Simulation summary

ensemble Monte Carlo (on r2SCAN's valleys corrected by HSE06, with an input set by hand) predicts that wurtz-stannite Cu2ZnSiS4 (bands: hse06, direction: fastest, kelvin: 300, field: 100, length: 50, height: 0.1) (remark: with an input chosen by hand) has a MC-simulated electron mobility μn along the applied field of 510 cm² V⁻¹ s⁻¹.